| formula | system | theory | remark | E_ads = E(surface + reactant) − E(surface) − E(reactant) [eV] | ΣE(isolated products) − ΣE(isolated reactants) [eV] | reaction energy from separated reactants to adsorbed products [eV] | E_des of the gaseous product [eV] |
|---|---|---|---|---|---|---|---|
| amorphous SiO2 with 1.4 free OH per nm² | etch step (*O)SiF3 + HCl(g) → *OH + SiClF3(g) (HCl breaking the last Si-O back bond; once the site has reacted with 2 HF), at the Si that starts bonded to F at 1.56, F at 1.57, F at 1.58 and O at 1.59 Å, whose 1.59 Å bond breaks, 1.45 nm² cell | r²SCAN+rVV10 | not checked against measurements; one patch of a glass that a learned potential made; one site of one small amorphous model; the surface is metastable, as it has a lower form | -0.41 | 0.59 | 0.04 | 0.55 |